Co1 Mn1 Pt1 Zn1 (space group No. 216), Ga_{Co}, 1-in-8 replacement; DFT-r2SCAN (remark: doubtful); net spin moment of the cell 40.14 μB
ordered Sr₀.₅Ca₀.₅TiO₃ (space group No. 121), neutral V_{O} (site 2 of 2), 40-atom host supercell; DFT-PBEsol (remark: doubtful: the moment doesn't fit the electron count, so bands are partly filled on this k-mesh); net spin moment of the cell 0.614 μB; largest spin moment on one atom 0.076 μB
Hf2Zr3CrN6 (space group P-3m1), Mo substituting for Hf, 1 in 6; r2SCAN+rVV10 (remark: doubtful); net spin moment of the cell 7.433 μB
hexagonal perovskite Ba₅Ta₄O₁₅, Na_{Ta} (3-fold site), 1-in-4 replacement; DFT-PBEsol; net spin moment of the cell 2 μB; largest spin moment on one atom 0.583 μB
Cr1 In2 O8 Sb1 (space group No. 65), Cl_{O} (next to 1 Cr), 1-in-16 replacement; DFT-HSE06; net spin moment of the cell 3 μB; largest spin moment on one atom 1.726 μB
Li3NbO4 (space group I-43m), Mn substituting for Li, 1 in 12; LDA+U; net spin moment of the cell 4 μB; largest spin moment on one atom 4.345 μB
HfS3 (space group P21/m), Cr substituting for S (site 2 of 3), 1 in 24; rVV10 (remark: doubtful: the moment doesn't fit the electron count, so bands are partly filled on this k-mesh); net spin moment of the cell 4.445 μB; largest spin moment on one atom 3.285 μB
Ag3 Br1 Se3 Te1 (space group No. 160), Bi_{Se}, 1-in-12 replacement; SCAN+rVV10; net spin moment of the cell 0.997 μB; largest spin moment on one atom 0.318 μB
Cd1 F6 Ni1 Rb2 (space group No. 225), neutral Cuᵢ, 30-atom host supercell; r2SCAN+rVV10 (remark: not the ground state); net spin moment of the cell 5 μB; largest spin moment on one atom 1.720 μB
dinickel orthosilicate (space group No. 227), As_{Si}, 1-in-8 replacement; r2SCAN+rVV10; net spin moment of the cell 31 μB; largest spin moment on one atom 1.682 μB
B1 Ga1 In1 P3 (space group No. 8), neutral Hᵢ, 36-atom host supercell; DFT-r2SCAN; net spin moment of the cell 1 μB; largest spin moment on one atom 0.291 μB
L12 FePd₃, Ca_{Pd}, 1-in-24 replacement; DFT-r2SCAN (remark: doubtful); net spin moment of the cell 34.51 μB